compound	symmetry	system	method	ionization energy [eV]
LuVO3	Pnma	(100) surface, 11.1 Å film	DFT-HSE06	4.91
In3Al2AsSb4(100) surface	C2	14.9 Å film	DFT-r2SCAN	4.92
SrAuAs	P-6m2	(11-20) surface, 4.4 Å film	DFT-PBEsol	3.51
MgZn3SeTe3	Cm	(010) surface, 8.5 Å film	BEEF-vdW	5.73